{"formula": "Os", "sg": "P63/mmc", "case": "F_i migration, along [001], the fastest diffusion direction", "xc": "r2SCAN+rVV10 + harmonic transition-state theory on rescaled r2SCAN geometries and vibrations", "remark": "not checked against measurements; most of the impurity would be trapped at vacancies, so a measured diffusivity would be lower; reaching this path from the most stable site may cost more", "log10 of the diffusivity in m²/s (100 °C)": -21.2, "log10 of the diffusivity in m²/s (400 °C)": -14.5, "log10 of the diffusivity in m²/s (800 °C)": -11.3, "activation energy of diffusion (Arrhenius slope at 400 °C) [eV]": 1.12, "log10 of the diffusion prefactor D0 in m²/s (400 °C)": -6.0}